DFT results

- MgNb₂Si₂ (P4/mbm, No. 127): PBEsol+DMFT maximum dynamically screened moment of a d shell in the paramagnetic state 0.149 Bohr magnetons, largest instantaneous d-electron local moment 1.744 Bohr magnetons, quasiparticle mass enhancement 1/Z 1.136